Q: What does RPBE//r2SCAN+rVV10 give for the reaction O-SiH(NMe2)2* + NH3 → O-SiH(NH2)(NMe2)* + HNMe2 (co-reactant's ligand exchange; following O-H* + SiH(NMe2)3 → O-SiH(NMe2)2* + HNMe2; the grafted Si is bonded to one O of the surface) on α-cristobalite SiO2(101) terminated by 4.9 non-geminal single silanol groups per nm² (1.63 nm² supercell) (remark: r2SCAN+rVV10 missed its lab check on barriers; a higher saddle may lie on the way; the saddle covers only a later part of the step; the saddle may be that of another motion)?
A: The barrier height referenced to the adsorbed state is 0.47 eV, the apparent barrier referenced to separated reactants is 0.14 eV, the backward barrier from the adsorbed products is 0.52 eV and the energetic span δE, max(E_j − E_i) with state j after state i, desorption included is 0.91 eV.

Task: estimate the RPBE//r2SCAN+rVV10 result for the etch step (*Si)2(*SiH)Si(OH) + HF(g) + H2O(g) → (*Si)(*SiH)SiF(OH) + *SiH + H2O(g) (HF breaking the Si-Si back bond, with H2O as the proton's relay) on Si(100)-(2×1) bearing one H and one OH per dimer, with the OH groups lined up along one side of the row (1.18 nm² supercell) (remark: r2SCAN+rVV10 missed its lab check on barriers; a higher saddle may lie on the way).
Answer: E(TS) − E(adsorbed state) 2.09 eV, energy of the TS referenced to the separated reactants 1.43 eV and backward barrier from the adsorbed product state 1.87 eV